Simulation summary

[PBEsol + Boltzmann transport with a constant mean free path] LaMg2Pd [Cmcm], r²SCAN meta-GGA geometry, axes labelled b, c, a from longest to shortest (remark: the same calculation in r2SCAN missed its lab check; the mean Hall coefficient's sign depends on the scattering that is assumed; so anisotropic that a polycrystal's value can lie far from the mean): ordinary Hall effect (OHE) coefficient in a weak a-axis magnetic field at 295 K (negative for electrons) = 9.68 ×10⁻¹⁰ m³/C, low-field ordinary Hall constant at 295 K for a field applied along the b direction (positive if hole-like) = -1.90 ×10⁻¹⁰ m³/C, ordinary Hall coefficient R0 in the low-field limit (T = 295 K, H ∥ c, negative for electrons) = -4.92 ×10⁻¹⁰ m³/C, orientation-averaged normal Hall coefficient at 295 K (low field, negative for n-type conduction) = 0.954 ×10⁻¹⁰ m³/C
[RPBE + a wind-force scattering model] Ta2Si [I4/mcm], jump of one matrix tantalum atom into an adjacent vacant tantalum site, d = 3.26 Å, Δ(x, y, z) = (0.5, 0.17, 0) in fractional coordinates (remark: the same calculation in r2SCAN missed its lab check; its sign is often wrong in transition metals): electromigration wind-force coefficient K, Z*_wind × ρ, with j parallel to the jump vector (negative = force in the direction of electron flow) = -72 uOhm cm
[r2SCAN + one-dimensional multiphonon theory with HSE06 coupling] InGaZnO4 [P2/m], O vacancy complexed with substitutional Mg on the Zn site, ordered-cation model, O site with local environment In×3, Zn×1, mean 2.12 Å, N↑ − N↓ equivalent to 0 μB at q = +2 and 1 μB at q = +1 (remark: one charge is never the lowest (negative U); the pair isn't bound at some charges; such values missed their lab check badly, and real capture can be far faster): direct MPE hole capture cross section at room temperature (initial charge +1) = 1.1e-21 cm²
[transition-state theory on optB88-vdW//r2SCAN+rVV10 (no better than guessing on published processes)] clean W(110) vs. amorphous SiO2 with 4.1 OH/nm², initial uptake of tetrakis(ethylmethylamido)hafnium after the inhibitor acetylacetone (enol) (100 Pa; a full layer wherever it stays), precursor pressure at the surface 10 Pa (remark: r2SCAN+rVV10 missed its lab check on sticking probabilities; first steps on ideal surfaces, not a film's selectivity; one patch of a glass that a learned potential made; the slab has a lower form; this approach missed its lab check on selectivity; uptake on SiO2 may be too high): base-10 logarithm of the uptake rate on W(110) relative to SiO2 at 150 °C = -23.2, base-10 logarithm of the uptake rate on W(110) relative to SiO2 at 250 °C = -20.9, base-10 logarithm of the uptake rate on W(110) relative to SiO2 at 350 °C = -19.3
[DD-PBE0 + transition-state theory with r2SCAN prefactors] interstitial H in non-crystalline In-Ga oxide of metal ratio In:Ga = 3:1, realization no. 8 of the 180-atom cell (remark: a learned potential made the glass; the activation energy is too high, to judge by measurements): Arrhenius Ea of defect diffusivity D, charge +1, 100–400 °C = 1.50 eV, log10 D0 (cm²/s), q = +1, 100–400 °C = -1.6
[r2SCAN] GaAs (F-43m) with 6.25% of the As atoms replaced by C (1.4×10²¹ cm⁻³), non-SOC calculation, ordered array of neutral impurities, host at its undoped r2SCAN lattice constants (remark: not checked against measurements): valence band maximum minus Fermi energy for the pristine crystal with an equal number of holes in the rigid-band picture = 0.348 eV, rigid-band density of states at the Fermi level of the undoped host at the same hole concentration = 6.4e+21 per eV per cm³
[ωB97M-V//r2SCAN+rVV10] fluorinated m-HfO2(-111) with 18.3 F/nm², ligand transfer F* + SOCl2 → Cl* + SOFCl, which hands Cl to a top Hf atom (originally bonded to 5 F and 3 O), 1.31 nm² surface cell (remark: r2SCAN+rVV10 missed its lab check on barriers; a higher saddle may lie on the way; other bonds change too; the barrier may be largely the molecule's release from another site; the starting site has a lower form; the surface is metastable, as it has a lower form): intrinsic activation energy (relative to the adsorbed reactant) = 1.07 eV, energy of the transition state relative to the isolated reactants = 0.22 eV, reverse barrier from the adsorbed products = 0.13 eV, overall barrier including desorption (largest rise from any state to a later one) = 1.11 eV
[HSE06 on r2SCAN+rVV10 geometries] P21/c Hf0.5Zr0.5O2 with 6.25% of the cations replaced by Ce, film constrained in plane to the (111) net of the polar phase, biaxially strained by 0%, own lowest-energy orientation, alloy modeled by one Hf15Zr15Ce2O64 SQS (remark: not checked against measurements; the monoclinic phase is strongly distorted): highest occupied state relative to that of the polar Pca2_1 film (anion alignment) = -0.20 eV, conduction-band offset relative to the polar Pca21 film (anion-aligned) = -0.05 eV
[B3LYP-D4/C-PCM] second transition state in the aqueous cleavage of the Si-Si bond of SiH2(OH)-Si(SiH3)2GeH3 (a cluster model of SiGe) by water, 3 further explicit waters, in pure water, direct path with no adduct; at this point: H transfer: d(Si–Si) for the bond to the leaving group = 4.221 Å, modulus of the imaginary frequency ωi = 917 1/cm
[harmonic transition-state theory on optB88-vdW//rev-vdW-DF2] SiF3I* → SiF3* + I* on the Si-terminated tetragonal MoSi2(112) surface (remark: the same calculation in rev-vdW-DF2 missed its lab check on barriers): log₁₀ of the forward rate constant kf (s⁻¹) at 200 °C = 9.1, log₁₀ of the forward rate constant kf (s⁻¹) at 300 °C = 9.7, log₁₀ of the forward rate constant kf (s⁻¹) at 400 °C = 10.1, log₁₀(k_−1/s⁻¹), reverse step, per site with θ = 1 for each reacting adsorbate, T = 300 °C = -2.7, log10 of the probability of reaction per surface impingement from the gas at 300 °C = -2.8
[r2SCAN] GaN (wurtzite), Gd content 25% of cation sites, zero stress, single Ga36Gd12N48 SQS, monodomain state (remark: the same calculation in r2SCAN+rVV10 missed its lab check): d33 = 9.1 pm/V, d31 = -4.2 pm/V, d15 = -4.9 pm/V, effective piezoelectric coefficient d33,f of a clamped film along c = 5.35 pm/V
[a mean-field microkinetic model on RPBE//rev-vdW-DF2 (worse than guessing on published processes)] TiBr4/SiH4 thermal ALD process for TiSi2 on Si-terminated TiSi2(111) (C54 phase), doses: 10 Pa for 2 s then 100 Pa for 10 s, with 5 s purges (remark: this model missed its lab check; some by-products' volatility is assumed; saturation is unsure, as dense layers rebuild the surface; no growth of TiSi2; that may be false, as this functional puts deposition too far uphill): net per-cycle Si growth at 100 °C = 0.00 atoms/nm², net per-cycle Ti growth at 100 °C = 0.00 atoms/nm², net per-cycle Si growth at 200 °C = 0.00 atoms/nm², net per-cycle Ti growth at 200 °C = 0.00 atoms/nm², net per-cycle Si growth at 300 °C = 0.00 atoms/nm², net per-cycle Ti growth at 300 °C = 0.00 atoms/nm²
[r2SCAN+rVV10] bare cubic TaN(100), distorted, methoxo(methyl)bis(methylcyclopentadienyl)hafnium adsorbed, 1.54 nm² supercell (remark: not checked against measurements; a structure isn't fully relaxed; its electronic state is in doubt; the ideal slab's distortion is peculiar to this cell): molecular adsorption energy (negative if bound) = -2.33 eV
[transition-state theory on HSE06-D3(BJ)//r2SCAN+rVV10] Si(110), with one H on each top Si atom, SnCl4 adsorbed, 1.25 nm² cell (remark: not checked against measurements): log10 of the rate constant for non-dissociative desorption in s⁻¹ at 150 °C = 11.5, log10 of the rate constant for non-dissociative desorption in s⁻¹ at 250 °C = 12.4, log10 of the rate constant for non-dissociative desorption in s⁻¹ at 350 °C = 12.9
[optB88-vdW//rev-vdW-DF2] conversion of adsorbed Mo(NH)Cl2 to adsorbed Mo(HCl)NCl on Mo/N-terminated β-Mo2N(001) (remark: the same calculation in rev-vdW-DF2 missed its lab check; only an estimate, as no saddle converged): barrier height from the adsorbed reactant to the transition state = 2.07 eV
[harmonic transition-state theory on RPBE//rev-vdW-DF2] reaction Ru(Me-amd)2(CO)2* + O* → Ru(CH3NC(CH3)NCH2)(Me-amd)(CO)2* + OH* on Ru(0001), Me-amd: N,N'-dimethylacetamidinate: base-10 logarithm of the per-site forward rate constant in s⁻¹ at 200 °C and unit coverages = -3.2, base-10 logarithm of the per-site forward rate constant in s⁻¹ at 300 °C and unit coverages = -0.3, base-10 logarithm of the per-site forward rate constant in s⁻¹ at 400 °C and unit coverages = 1.8, log₁₀(k_−1/s⁻¹), reverse step, per site with θ = 1 for each reacting adsorbate, T = 300 °C = -2.4
[TASK] an O vacancy near the interface of Al2O3 on Al0.25Ga0.75N(0001), 4.7 Å into the amorphous Al2O3 from interface 2, the N face, (000-1), of Al0.25Ga0.75N against Al2O3, at a site bonded to 3 Al (remark: one site in one model; a lower structure may be missing; the same calculation in HSE06 missed its lab check): thermodynamic charge transition level ε(+2/+1) referenced to the Al0.25Ga0.75N valence band maximum = 2.37 eV
[r2SCAN+rVV10] P21/c Hf0.5Zr0.5O2 with 9.38% of the cations replaced by Ge, 0 GPa, Zr15Hf14Ge3O64 quasirandom supercell, single configuration: direction-averaged clamped-strain static permittivity = 18.8, smallest principal static relative permittivity, strain-clamped = 15.9, intermediate principal clamped static permittivity ε^S = 19.2, largest eigenvalue of the static dielectric tensor at fixed strain = 21.3
[r2SCAN+rVV10] layered hexagonal phase of ZnO with a strontium cation fraction of 8.33%, constrained to stay flat, 0 GPa, Zn44Sr4O48 quasirandom supercell, single configuration: effective coordination number of zinc = 4.2, mean bond length of zinc atoms = 2.022 Å, effective coordination number of strontium = 4.9, mean bond length of strontium atoms = 2.346 Å, effective coordination number of oxygen = 4.1, mean bond length of oxygen atoms = 2.030 Å
[ωB97X-D3(BJ)] gaseous InCl3(NCMe)⁺, doublet, cation of: (acetonitrile)trichloroindium: maximum Hirshfeld spin population on a single Cl atom = 0.50, Hirshfeld spin population on the acetonitrile ligand = 0.00
[RPBE//rev-vdW-DF2] Sc7Cl10 [C2/m] (remark: not checked against measurements; has imaginary modes; open d shells are described poorly without a U): heat of formation at 298 K from solid scandium and Cl2 gas at 1 bar, with harmonic phonons = -1.625 eV atom⁻¹
[rev-vdW-DF2] splitting of surface-bound SiOC(CH3)(CHC(CH3)(O)) into surface-bound acac and one Si adatom on the (110) face of Mo, acac: acetylacetonate (remark: not checked against measurements): ΔE_rxn (species adsorbed separately) = -1.01 eV
[r2SCAN] Ta segregated to the coincidence interface between Ru(0001) and TiN(001), on the most loosely packed Ru site, 1.01 nm²/solute, 16:11 matched surface cells, rotated 4.3°, TiN strained by 3.1%/-0.2% (remark: not checked against measurements; an idealized interface, with no sites tried inside the TiN): segregation energy relative to a substitutional site in bulk Ru (negative = favorable segregation) = -0.51 eV
[r2SCAN] HfZrO4 [P-1], substitutional B on the O site, ordered alloy, host site 2i (neighbors: 1 × Hf, 2 × Zr, 1 × O, ⟨d⟩ = 2.20 Å): number of unpaired electrons in the +5 charge state = 0.0, number of unpaired electrons in the +3 charge state = 0.0, number of unpaired electrons in the +1 charge state = 0.0, number of unpaired electrons in the 0 charge state = 1, number of unpaired electrons in the -1 charge state = 0.0, number of unpaired electrons in the -3 charge state = 0.0